CrHI (P6$_{3}$/mmc) / DFT-PBE / crystallographic density D$_{x}$: 4.242 g/cm³ / mean nearest-neighbor separation: 2.092 Å / cell parameter a: 4.829 Å / lattice parameter c: 6.973 Å / Cr-site bond length averaged over the 2 nearest neighbours: 1.743 Å